We ran HISS on interstitial Si near the interface of SiO2 on Si(001) (model 3) (5.4 Å into the Si from interface 1, bonded to 4 Si at charge +2, bonded to 4 Si at charge -1) (remark: one site in one model; a metastable level in HSE06; its depth differs with its charge; the same calculation in HSE06 missed its lab check) and found that its transition level above valence band of Si (+2/+1) is 0.74 eV.